Calculated properties

NiAlCl6 (C2/m) by rev-vdW-DF2 => magnetic moment 0.1 μB per atom
FePd4Ni4 (C2/m), +1% biaxial strain in the (100) plane by PBEsol => magnetic moment 0.8 μB per atom
Ti2Fe2Rh2SiAl (P-4m2) by PBEsol+SOC => magnetic moment 0.1 μB per atom
Cr2OSBr2 (Pmmn), under 1.5 GPa by HSE06 => magnetic moment 1.0 μB per atom